magnesium sulfide MgS (P63mc, #186), (10-10) facet, 10.5 Å thick film / DFT-r2SCAN (remark: doubtful: it includes the strain energy of another functional's geometry) / surface energy σ: 0.98 J/m²
tungsten molybdenum silicide WMoSi4 (Cmmm, #65), (100) facet, 9.1 Å thick film / MACE-MPA-0 (machine-learned potential) / surface energy σ: 2.07 J/m²